Task: estimate the PBE0-D3(BJ)//ωB97X-D3(BJ) result for gaseous Re(O)H (name: hydridooxorhenium) (remark: the singlet is spin-contaminated, so the true gap is probably about twice this; a ground state's spin is unsure).
Answer: ΔE_elec(singlet − triplet) 0.19 eV

Task: estimate the PBE0-D3(BJ)//ωB97X-D3(BJ) result for gaseous Rh(N2)⁺ (triplet, cation of: (dinitrogen)rhodium) (remark: the singlet is spin-contaminated, so the true gap is probably about twice this).
Answer: ΔE_elec(singlet − triplet) 0.38 eV

Task: estimate the r2SCAN-D4//ωB97X-D3(BJ) result for gaseous RhFCl⁺ (triplet, cation of: chlorofluororhodium) (remark: the singlet is spin-contaminated, so the true gap is probably about twice this; a ground state's spin is unsure).
Answer: ΔE_elec(singlet − triplet) 0.16 eV

Task: estimate the r2SCAN-D4//ωB97X-D3(BJ) result for gaseous TiS (name: titanium monosulfide) (remark: the singlet is spin-contaminated, so the true gap is probably about twice this).
Answer: ΔE_elec(singlet − triplet) 0.42 eV

Q: What does PBE0-D3(BJ)//ωB97X-D3(BJ) give for gaseous PtOCl2 (name: dichlorooxoplatinum) (remark: the singlet is spin-contaminated, so the true gap may differ much; a ground state's spin is unsure)?
A: The ΔE_elec(singlet − triplet) is 0.09 eV.

Q: What does PBE0-D3(BJ)//ωB97X-D3(BJ) give for gaseous TaFCl⁻ (triplet, anion of: chlorofluorotantalum) (remark: the singlet is spin-contaminated, so the true gap is probably about twice this; a ground state's spin is unsure)?
A: The ΔE_elec(singlet − triplet) is 0.21 eV.

Q: What does B2GP-PLYP-D3(BJ)//ωB97X-D3(BJ) give for gaseous Ni(O2CH)⁻ (triplet, anion of: (formato)nickel) (remark: the singlet is spin-contaminated, so the true gap is probably about twice this; a ground state's spin is unsure)?
A: The ΔE_elec(singlet − triplet) is 0.12 eV.

Q: What does ωB97M-V//ωB97X-D3(BJ) give for gaseous MoO2I⁻ (triplet, anion of: iododioxomolybdenum) (remark: the singlet is spin-contaminated, so the true gap may differ much)?
A: The ΔE_elec(singlet − triplet) is 0.15 eV.